Computed values

Formula	Space group	Theory	Remark	Bulk modulus [GPa]
Sr3Al2SnO9	P-3m1	SevenNet-0 (machine-learned potential)	-	149
Rh2InP	Pmmn, orthorhombic	DFT (PBEsol)	-	163
RuPb2	I4/mcm, tetragonal	HISS	-	108
MgRhSb	F-43m, cubic	PET-OMat-S (machine-learned potential)	-	91
BaCaZnIn	F-43m	PET-OMat-S (machine-learned potential)	-	27
ordered Ti4InN2Se0.5S0.5	Imm2, orthorhombic	PET-OMAD-S (machine-learned potential)	-	147
RbLiWO4	I-4, tetragonal	MACE-MPA-0 (machine-learned potential)	-	31
ordered Mo0.5W2.5Ir2Ni	Cm, monoclinic	MACE-MPA-0 (machine-learned potential)	-	310
ordered Cs0.6Rb0.4I	C2/m, monoclinic	DFT (PBEsol)	-	10
Ge6SSeTe4	P3m1, trigonal	DFT-LDA	-	48
Hf3AuGa3	C2/m, monoclinic	PET-OMat-S (machine-learned potential)	-	126
Ca2Pd3Si	R-3m, rhombohedral	MACE-MPA-0 (machine-learned potential)	-	96
La6HfSc2	Immm, orthorhombic	PET-OMat-S (machine-learned potential)	-	31
Mg2Ir3Sb	P-3m1, trigonal	SevenNet-0 (machine-learned potential)	-	178
MgSc2Co	P4/mmm	DFT (PBEsol)	-	65
NaAgC2	P4/mmm, tetragonal	hybrid DFT (HSE06)	-	38
Zr2Ag3	I4/mmm, tetragonal	DFT (PBEsol)	-	117
YCo4Sn6	I-42m, tetragonal	PET-OMat-S (machine-learned potential)	-	101
ordered Mg0.75Zn0.25Se	P-43m, cubic	PET-OMat-S (machine-learned potential)	-	47
AgInHfS3	Cmcm, orthorhombic	DFT (PBEsol)	-	55
ordered Cd0.6Hg0.4Se0.6S0.4	Cm, monoclinic	Stillinger-Weber (force field)	-	57
LiBa2AgP2	P-6m2, hexagonal	DFT (PBEsol)	-	51
LaCoPdSb2	P4/nmm, tetragonal	DFT (PBEsol)	-	116
PdAu5Cu4	Cmmm	SevenNet-0 (machine-learned potential)	-	145
La2YLuO4Te2	Amm2, orthorhombic	DFT (r2SCAN)	-	79
ZrTi2Nb2N5	I4mm	DFT (PBEsol)	-	298
ordered Hf0.5Zr1.5TaWSi2	Pm, monoclinic	MACE-MPA-0 (machine-learned potential)	-	193
ordered Na0.25Li0.75HSe	P2, monoclinic	hybrid DFT (HSE06)	-	16
CaMg2Zn9	C2/m	PET-MAD-S 1.6 (machine-learned potential)	-	64
Sr2IrGaO6	C2/m, monoclinic	MACE-MPA-0 (machine-learned potential)	-	146
Mn4CoNi3	Fmm2, orthorhombic	MEAM (force field)	not the ground state	161
IrPt4Pd3	I4/mmm, tetragonal	DFT (PBEsol)	-	267